First-principles data

[r2SCAN meta-GGA] elpasolite Cs2F6KLu (remark: without LO-TO splitting): ω_max(Γ) = 499 cm^-1
[linear response in PBEsol] hexagonal GaLiZn (space group P-6m2): total EPC strength = 0.52
[r2SCAN meta-GGA] hexagonal Ga2HgMg6 (space group P-62m): volume = 20.1 Å³/atom
[r2SCAN meta-GGA] tetragonal CaLa3Sb2 (space group I4mm): maximum local moment m_max = 0.21 Bohr magnetons, saturation magnetic polarisation Js = 0.05 T, Fermi-level spin polarization magnitude = 1 %, energy by which FM order is favored over the best competing order = 8 meV per magnetic atom
[r2SCAN+rVV10] Cs2AgHgBr6 (space group I4/mmm): volume = 33.0 Å³/atom
[r2SCAN+rVV10] orthorhombic ClH3I2 (space group Cmc2_1): net magnetic moment μ = 0.00 μB per atom
[r2SCAN meta-GGA] BaIrSb (space group P213): formation energy per atom = -0.78 eV atom⁻¹
[HSE06 hybrid DFT] anticotunnite caesium selenide: calculated band gap = 2.91 eV